- interstitial O in the Cu(111) subsurface, O coverage 15.8 atoms/nm² (8 per cell), most weakly bound atom at its most stable site 2.15–4.3 Å below the surface, the rest staying adsorbed: r²SCAN+rVV10 on rescaled rev-vdW-DF2 geometries (remark: the same calculation in rev-vdW-DF2 missed its lab check on pure metals; metastable, as a structure with a displaced host atom lies over 1 eV lower; reference state: magnetic, but relaxed without spin; reference state: metastable, as a structure with a displaced host atom lies over 1 eV lower) energy with respect to surface-adsorbed O -1.85 eV
- subsurface O interstitial in NiAl(110) (Al/Ni termination), 5.7 O/nm² adlayer (4 per cell), weakest-bound atom placed in its most stable position at most 2.15 Å beneath the surface, all others adsorbed: BEEF-vdW on rescaled rev-vdW-DF2 geometries (remark: the same calculation in rev-vdW-DF2 missed its lab check on pure metals; reference state: metastable, as a structure with another adatom moved lies lower) energy with respect to surface-adsorbed O 1.48 eV
- subsurface interstitial O under the Rh(111) surface, the most weakly bound atom of an adsorbed layer of 5.3 O atoms/nm² (3 per cell), with the others left on the surface, most stable site 2.15 to 4.3 Å deep: RPBE on rescaled rev-vdW-DF2 geometries (remark: the same calculation in rev-vdW-DF2 missed its lab check on pure metals) energy with respect to surface-adsorbed O 3.00 eV
- subsurface interstitial O under the Ni/Si-terminated NiSi(111) surface, axes b < a < c, the most weakly bound atom of an adsorbed layer of 10.4 O atoms/nm² (8 per cell), with the others left on the surface, most stable site up to 2.15 Å deep: rev-vdW-DF2 (remark: this method missed its lab check on pure metals; the layer reconstructs the surface, and other reconstructions may be lower; metastable, as a structure with another adatom moved lies lower) energy with respect to surface-adsorbed O 0.66 eV
- subsurface O interstitial in RhAl(110) (Al/Rh termination), O coverage 10.6 atoms/nm² (8 per cell), most weakly bound atom at its most stable site 2.15–4.3 Å below the surface, the rest staying adsorbed: BEEF-vdW on rescaled rev-vdW-DF2 geometries (remark: the same calculation in rev-vdW-DF2 missed its lab check on pure metals; the layer reconstructs the surface, and other reconstructions may be lower; a whole plane shifted sideways, so it may depend on the slab's size) energy with respect to surface-adsorbed O 4.01 eV
- subsurface interstitial O under the Al/Sc-terminated Al3Sc(111) surface, the most weakly bound atom of an adsorbed layer of 4.6 O atoms/nm² (4 per cell), with the others left on the surface, most stable site 2.15 to 4.3 Å deep: rev-vdW-DF2 (remark: this method missed its lab check on pure metals) energy with respect to surface-adsorbed O 1.47 eV
- interstitial oxygen just below the silicon-terminated (112) surface of tetragonal WSi2, 9.7 O/nm² adlayer (8 per cell), weakest-bound atom placed in its most stable position at most 2.15 Å beneath the surface, all others adsorbed: BEEF-vdW on rescaled rev-vdW-DF2 geometries (remark: the same calculation in rev-vdW-DF2 missed its lab check on pure metals; the layer reconstructs the surface, and other reconstructions may be lower; metastable, as a structure with another adatom moved lies lower) energy with respect to surface-adsorbed O 1.80 eV
- subsurface interstitial O under the Si-terminated TaSi2(10-12) surface, the most weakly bound atom of an adsorbed layer of 4.9 O atoms/nm² (5 per cell), with the others left on the surface, most stable site up to 2.15 Å deep: r²SCAN+rVV10 on rescaled rev-vdW-DF2 geometries (remark: the same calculation in rev-vdW-DF2 missed its lab check on pure metals) energy with respect to surface-adsorbed O 0.94 eV
- interstitial O atom beneath the C54-TiSi2(111) surface with Si termination, axes a < b < c, the most weakly bound atom of an adsorbed layer of 4.4 O atoms/nm² (3 per cell), with the others left on the surface, most stable site up to 2.15 Å deep: RPBE on rescaled rev-vdW-DF2 geometries (remark: the same calculation in rev-vdW-DF2 missed its lab check on pure metals; the clean surface is partly reconstructed; metastable, as a structure with a displaced host atom lies lower) energy with respect to surface-adsorbed O 1.34 eV
- subsurface O interstitial at the Al-terminated Al3Ti(110) surface, O coverage 5.7 atoms/nm² (4 per cell), most weakly bound atom at its most stable site 2.15–4.3 Å below the surface, the rest staying adsorbed: BEEF-vdW on rescaled rev-vdW-DF2 geometries (remark: the same calculation in rev-vdW-DF2 missed its lab check on pure metals; reference state: metastable, as a structure with another adatom moved lies lower) energy with respect to surface-adsorbed O 1.64 eV
- subsurface interstitial O under the Al/Co-terminated CoAl(110) surface, the most weakly bound atom of an adsorbed layer of 10.3 O atoms/nm² (7 per cell), with the others left on the surface, most stable site up to 2.15 Å deep: rev-vdW-DF2 (remark: this method missed its lab check on pure metals; metastable, as a structure with another adatom moved lies lower; reference state: magnetic, but relaxed without spin) energy with respect to surface-adsorbed O 1.16 eV
- interstitial oxygen just below the silicon-terminated (112) surface of tetragonal MoSi2, 4.8 O/nm² adlayer (4 per cell), weakest-bound atom placed in its most stable position at most 2.15 Å beneath the surface, all others adsorbed: BEEF-vdW on rescaled rev-vdW-DF2 geometries (remark: the same calculation in rev-vdW-DF2 missed its lab check on pure metals) energy with respect to surface-adsorbed O 2.36 eV
- subsurface O interstitial in IrAl(110) (Al/Ir termination), 9.8 O/nm² adlayer (5 per cell), weakest-bound atom placed in its most stable position at most 2.15 Å beneath the surface, all others adsorbed: BEEF-vdW on rescaled rev-vdW-DF2 geometries (remark: the same calculation in rev-vdW-DF2 missed its lab check on pure metals) energy with respect to surface-adsorbed O 1.67 eV
- interstitial O in the Ir(111) subsurface, 5.2 O/nm² adlayer (3 per cell), weakest-bound atom placed in its most stable position at most 2.15 Å beneath the surface, all others adsorbed: r²SCAN+rVV10 on rescaled rev-vdW-DF2 geometries (remark: the same calculation in rev-vdW-DF2 missed its lab check on pure metals) energy with respect to surface-adsorbed O 2.78 eV
- subsurface interstitial O under the Ni-terminated δ-Ni2Si(100) surface, axes b < a < c, the most weakly bound atom of an adsorbed layer of 9.6 O atoms/nm² (5 per cell), with the others left on the surface, most stable site 2.15 to 4.3 Å deep: RPBE on rescaled rev-vdW-DF2 geometries (remark: the same calculation in rev-vdW-DF2 missed its lab check on pure metals; reference state: metastable, as a structure with another adatom moved lies lower) energy with respect to surface-adsorbed O 1.84 eV
- subsurface O interstitial at the Si-terminated CoSi2(111) surface, O coverage 10.1 atoms/nm² (5 per cell), most weakly bound atom at its most stable site 2.58–5.16 Å below the surface, the rest staying adsorbed: RPBE on rescaled rev-vdW-DF2 geometries (remark: the same calculation in rev-vdW-DF2 missed its lab check on pure metals; the thin clean slab is slightly more stable with its upper planes slid; the layer reconstructs the surface, and other reconstructions may be lower; metastable, as a structure with a displaced host atom lies lower; reference state: metastable, as a structure with a displaced host atom lies lower) energy with respect to surface-adsorbed O 1.47 eV
- interstitial O in the Ru(0001) subsurface, 5.2 O/nm² adlayer (3 per cell), weakest-bound atom placed in its most stable position at most 2.15 Å beneath the surface, all others adsorbed: rev-vdW-DF2 (remark: this method missed its lab check on pure metals) energy with respect to surface-adsorbed O 3.11 eV